With HSE06, we obtain for rhombohedral Sn₃Ge₃N₈ (space group R3̄m) a calculated smallest direct gap of 1.395 eV.
With PET-OMAD-S (machine-learned potential), we obtain for monoclinic Na₃HF₂ (space group C2/m) (+1.6% uniaxial strain along [100]) a cell volume per atom of 13 A^3/atom.
Calculations on cubic CaSO₄ (space group F4̄3m) (at 3 GPa) with PBEsol0 yield a calculated smallest direct gap of 7.651 eV.
Calculations on rhombohedral ScNbCo₂Sn₂ (space group R3m) with PET-OMat-S (machine-learned potential) yield a formation energy per atom of -0.3 eV/atom.
With PBEsol, we obtain for cubic HfIn₃N₄ (space group Pm3̄m) a formation energy per atom of -0.2 eV/atom.
With LDA, we obtain for tetragonal Pb₃C₂Ge (space group I4̄m2) a density ρ of 9.758 g/cm³, a mean nearest-neighbour (NN) spacing of 2.292 Å, an a-axis lattice constant of 3.292 Å, a lattice constant c of 22.55 Å and a mean first-shell distance ⟨R⟩ for the Pb site of 2.789 Å.
With PET-OMat-S+D3(BJ) (machine-learned potential), we obtain for monoclinic CuAsCl₄ (space group C2/m) a lowest zone-centre optic mode frequency (negative when imaginary) of -107.8 cm⁻¹.
With PBE+D3(BJ), we obtain for monoclinic Hf₂ZrS₆ (space group C2/m) (+0.5% biaxial strain in the (001) plane) a cell volume per atom of 22 A^3/atom.